DFT results

Compound & Symmetry & System & Method & Result \\
\hline
Li2HfTeO6 & R3 & - & DFT (r2SCAN) & bulk modulus B 139 GPa \\
BaYCuS$_{3}$ & Cmcm & gap: HSE06, wavelength: 589, thickness: 500 & r2SCAN with independent particles and HSE06's gap & spread of the absorption onset energy E$_{onset}$ between polarisations 0.47 eV; absorption coefficient at 589 nm 0.00 per μm; theoretical maximum solar cell efficiency for a film 500 nm thick 5.8 %; ion-clamped dielectric constant within the independent-particle approximation (IPA) 5.77 \\